compound & case & functional & remark & bulk-to-segregation-site energy difference for the solute, substitutional in bulk MoSi2 as reference (negative = exothermic segregation) [eV] \\
\hline
B substituting for Si at the (114)[1-10] symmetric tilt grain boundary in C11b MoSi2 & substituting on the most compressed Si site, one solute atom per 0.81 nm² & DFT-r2SCAN & not checked against measurements & -0.86 \\